Calculated properties

V₂Ga₅/GaSb (100) metal-semiconductor junction by DFT-r2SCAN → interface energy E_int 1.13 J/m2
HfH₂/6H-SiC (0001̄) metal-semiconductor junction by DFT-r2SCAN → interface energy E_int 2.03 J/m2
VSi₂/BeTe (001) metal-semiconductor junction by DFT-r2SCAN → interface energy E_int 1.75 J/m2
Ta₃Sn/AlGaN₂ (101̄0) metal-semiconductor junction by DFT-r2SCAN → interface energy E_int 1.32 J/m2
ErS/Ga₂AsSb (001) metal-semiconductor junction by DFT-r2SCAN → interface energy E_int -0.11 J/m2
AgZn on Si(001) by DFT-r2SCAN → interface energy E_int 0.92 J/m2
Ti₂N/β-Ga₂O₃ (2̄01) metal-semiconductor junction by DFT-r2SCAN → interface energy E_int -2.56 J/m2
PdGe on β-Ga2O3(-201) by DFT-r2SCAN → interface energy E_int 1.43 J/m2
NbRh3 on Si(111) by DFT-r2SCAN → interface energy E_int -1.45 J/m2
ScSi/Si (110) metal-semiconductor junction, with Sb segregation by DFT-r2SCAN → interface energy E_int 1.03 J/m2
Cr₃Ga/SiGe (100) metal-semiconductor junction by DFT-r2SCAN → interface energy E_int 1.17 J/m2
Ag/AlN (0001̄) metal-semiconductor junction by DFT-r2SCAN → interface energy E_int 2.26 J/m2
TiOs/ZnO (0001̄) metal-semiconductor junction by DFT-r2SCAN → interface energy E_int -0.45 J/m2
ScAs/ZnO (0001̄) metal-semiconductor junction by DFT-r2SCAN → interface energy E_int -2.48 J/m2
YPt₂/SiGe (100) metal-semiconductor junction by DFT-r2SCAN → interface energy E_int -0.02 J/m2
SrVO3 on 6H-SiC(000-1) by DFT-r2SCAN → interface energy E_int -2.59 J/m2
ZrSi2 on Si(001), with segregated N by DFT-r2SCAN → interface energy E_int 0.78 J/m2
Zr3In on Ge(110) by DFT-r2SCAN → interface energy E_int -0.54 J/m2
Ru on InGaP2(001) by DFT-r2SCAN → interface energy E_int 0.63 J/m2
Os/Cd₂SeTe (001) metal-semiconductor junction by DFT-r2SCAN → interface energy E_int 1.91 J/m2
TiIr₃/3C-SiC (110) metal-semiconductor junction by DFT-r2SCAN → interface energy E_int 2.00 J/m2
ScSi/Ge (100) metal-semiconductor junction by DFT-r2SCAN → interface energy E_int 0.44 J/m2
Na/N-terminated diamond (110) metal-semiconductor junction by DFT-r2SCAN → interface energy E_int 4.67 J/m2
IrSi/AlSb (110) metal-semiconductor junction by DFT-r2SCAN → interface energy E_int 0.78 J/m2